DFT results

Q: What does r2SCAN give for GaZn$_{2}$Rh$_{4}$Mg [P4/mmm]?
A: The ΔE$_{f}$ is -0.6 eV atom⁻¹.

Q: What does r2SCAN give for Ag2MnSnS4 [I-42m]?
A: The ΔE$_{f}$ is -0.5 eV atom⁻¹.

Task: estimate the r2SCAN result for Sr3Ca2Ag [P-1].
Answer: ΔE$_{f}$ -0.1 eV atom⁻¹

Task: estimate the r2SCAN+rVV10 result for Nd$_{5}$Sb$_{3}$ [P6$_{3}$/mcm].
Answer: ΔE$_{f}$ -1.2 eV atom⁻¹

Q: What does r2SCAN+U give for Sn$_{2}$FeCaO$_{6}$ [P4$_{2}$/nmc]?
A: The ΔE$_{f}$ is -2.2 eV atom⁻¹.

Task: estimate the r2SCAN result for In [P4$_{1}$32].
Answer: ΔE$_{f}$ 0.0 eV atom⁻¹

Task: estimate the r2SCAN result for ZnRuFeW [F-43m].
Answer: ΔE$_{f}$ 0.0 eV atom⁻¹

Q: What does r2SCAN give for SnRh$_{2}$Y$_{2}$ [C2/c]?
A: The ΔE$_{f}$ is -0.9 eV atom⁻¹.

Q: What does r2SCAN give for In$_{4}$CuPd [I422]?
A: The ΔE$_{f}$ is -0.2 eV atom⁻¹.

Q: What does r2SCAN give for CuHf$_{4}$C$_{2}$S [P-6m2]?
A: The ΔE$_{f}$ is -1.0 eV atom⁻¹.

Task: estimate the r2SCAN result for Ba2Pt6GaGe [R-3m].
Answer: ΔE$_{f}$ -0.8 eV atom⁻¹

Task: estimate the r2SCAN+rVV10 result for C$_{20}$H$_{24}$N$_{6}$NiO$_{4}$ [P-1].
Answer: ΔE$_{f}$ -0.1 eV atom⁻¹